First-principles data

| crystal | space group | system | functional | remark | result |
|---|---|---|---|---|---|
| Si | Fd-3m, cubic | cleavage through a sheet of Ti on Si sites in the (111) plane, 1.95 Ti per nm² or 1 per 4 primitive cells of the plane, neutral cell, cut between atomic planes 2.36 Å apart, with Ti in the crystal before cleaving | r²SCAN | - | Ti Bader charge 1.25 e; closest Ti-Si contact 2.492 angstrom; dilation normal to the plane of the sheet 0.12 angstrom |
| TiO2(001) (anatase, hydroxylated, terminal OH at 4.7 nm⁻²) | - | surface Ti atom (bonded to 6 O; 1.5 Å below the adsorbate-free surface's top heavy atom) beside the adsorbed product of the step O-H* + TiCl4 → O-TiCl3* + HCl, coverage 0.78 per nm² | r²SCAN on r²SCAN+rVV10 geometries | the real surface's full reconstruction is left out; the product may have lower forms | Ti Bader charge (ground state) 2.31 e |
| monoclinic-phase HfO2(001) capacitor with Ti3AlC(001) electrodes | - | Ti atom (bonded to 1 C at 2.10 Å, 1 O at 2.54 Å, 3 Al at 2.82 to 2.91 Å and 1 Hf at 3.27 Å; in the electrode's outer plane) in a stack | r²SCAN | one small model of the interface; the stack's own moments are left out | Ti Bader charge (ground state) 1.05 e |
| excess Ti atom in non-crystalline W2N | - | relaxed from the largest voids, mean over sites | r²SCAN | a learned potential made the glass | Bader charge of Ti at the saddle point of the lowest-barrier hop 1.63 e; V_Bader(Ti) at the lowest-barrier saddle point 8.7 Å3; magnetic moment of Ti at the easiest hop's saddle 0.0 μ_B; nearest-neighbour distance of Ti at the saddle point of the lowest-barrier hop 1.97 angstrom |
| TiN(111) with a mixed O/OH termination (O:OH = 2:1) filling all sites of the next N layer | - | surface Ti atom (bonded to 3 O, and to 2 Cl of the adsorbate; 1.0 Å above the adsorbate-free surface's top heavy atom) beside reacted Cl2 (split into 2 × Cl (on Ti)), coverage 1.08 per nm² | r²SCAN on r²SCAN+rVV10 geometries | an idealized termination; other products may be lower | Ti Bader charge (ground state) 2.15 e; Ti Bader charge (core-hole state, incl. hole charge) 1.78 e |
| one titanium atom on an unsupported, defect-free monolayer of 1T-ZrS2 | - | where it lands | r²SCAN+rVV10 | - | net Bader charge of Ti 1.39 e; Hirshfeld magnetic moment of Ti 1.30 μ_B; net spin moment 2 μ_B; shortest Ti–S distance d_min 2.32 angstrom; shortest Ti–Zr distance d_min 3.15 angstrom |
| TiN(001)/monoclinic HfO2(010)/TiN(001) capacitor | - | Ti atom (bonded to 5 N at 2.01 to 2.24 Å and 1 O at 2.19 Å; in the electrode's outer plane) in a stack | r²SCAN | one small model of the interface; the stack has a lower, rebuilt form | Ti Bader charge (ground state) 1.87 e |
| bare (001) surface of C54-TiSi2 | - | surface Ti atom (bonded to 5 Si, and to Cl of the adsorbate; 0.1 Å above the adsorbate-free surface's top heavy atom) beside reacted HCl (split into Cl (on Ti) and H (on Si and Ti)), coverage 0.64 per nm² | r²SCAN on r²SCAN+rVV10 geometries | the thin slab distorts; the surface is metastable, as it has a lower form; includes a rearrangement of the slab; other products may be lower | Ti Bader charge (ground state) 1.28 e; Ti Bader charge (core-hole state, incl. hole charge) 0.86 e |
| single Ti atom on unsupported 1H-phase WSe2 monolayer with one substitutional O at an upper-face Se site | - | where it lands from below | r²SCAN+rVV10 | - | net Bader charge of Ti 0.87 e; Hirshfeld magnetic moment of Ti 2.53 μ_B; net spin moment 4 μ_B; shortest Ti–Se distance d_min 2.53 angstrom; shortest Ti–W distance d_min 3.26 angstrom |
| isolated Ti atom on unsupported graphene with a 21.8° tilt GB made up of five- and seven-membered rings | - | where it lands | r²SCAN+rVV10 | - | net Bader charge of Ti 1.33 e; Hirshfeld magnetic moment of Ti 1.54 μ_B; net spin moment 2 μ_B; shortest Ti–C distance d_min 2.23 angstrom |
| gallium arsenide GaAs | F-43m, cubic | Ti on Ga's site at the antiphase boundary on (110), after sliding sideways from the ideal structure, charge +1 | r²SCAN (VASP) | - | Q_Bader(Ti), site nearest the fault plane 1.4 e; minimum Ti–As separation for the site nearest the fault plane 2.460 angstrom; off-center displacement of Ti at the site closest to the fault plane 0.20 angstrom; Q_Bader(Ti), far from the fault 1.5 e; shortest nearest-neighbour distance d(Ti–As) at a site remote from the fault 2.474 angstrom; off-center displacement of Ti far from the fault 0.01 angstrom |
| β-Si3N4 | - | complex of titanium substituting for silicon and a hydrogen interstitial, charge +1, atom: Ti with 4 N at 1.85 to 2.00 Å and 1 H at 2.27 Å, part of the defect | r²SCAN | - | net Bader charge on Ti in the ground state 2.03 e |
| bare α-Al2O3(0001) | - | Ti atom (bonded to 4 O, and to 3 O of the surface) of intact adsorbed Ti(OiPr)4, coverage 0.73 per nm² | r²SCAN on r²SCAN+rVV10 geometries | - | Ti Bader charge (ground state) 2.30 e |
| gallium nitride GaN | P63mc, hexagonal | Ti on Ga's site at the inversion domain boundary of the type IDB* on (10-10), charge +1 | r²SCAN | - | Q_Bader(Ti), site nearest the fault plane 2.05 e; nearest-neighbor distance of Ti on the site nearest the fault plane 1.916 angstrom; Q_Bader(Ti), far from the fault 2.05 e; Ti nearest-neighbour distance far from the fault plane 1.927 angstrom |
| Ru | P63/mmc, hexagonal | Ti on Ru's site at the top of the slip by 1/3[-12-10] on (10-10) | r²SCAN | - | Q_Bader(Ti), site nearest the fault plane 1.47 e; nearest-neighbor distance of Ti on the site nearest the fault plane 2.506 angstrom; Q_Bader(Ti), far from the fault 1.45 e; Ti nearest-neighbour distance far from the fault plane 2.658 angstrom; relaxation volume far from the fault 1.9 Å3 |
| clean W(110) surface | - | Ti atom (in C8H23N4Ti; bonded to H and 4 N) of reacted Ti(NMe2)4 (split into C8H23N4Ti (on W) and H (on W)), coverage 0.88 per nm² | r²SCAN on r²SCAN+rVV10 geometries | other products may be lower | Ti Bader charge (ground state) 1.91 e; Ti Bader charge (core-hole state, incl. hole charge) 1.53 e; Bader electrons gained by the adsorbate upon core-hole creation (overestimates the charge transfer) 1.08 |